Crystal  Symmetry  System  Functional  Remark  ΔE$_{rel}$ at q = +6, initial geometry q = +5 [eV]  ΔE$_{rel}$ at q = +5, initial geometry q = +6 [eV]
monoclinic HfO2  P21/c  Te on O's site, on the O site with 4 Hf neighbours at a mean 2.20 Å, net spin 0 μB at charge +6 and 1 μB at charge +5  DD-r²SCAN  it has rearranged away from the named sites; one charge is never the lowest (negative U); an unsure charge correction; such values missed their lab check  1.77  2.42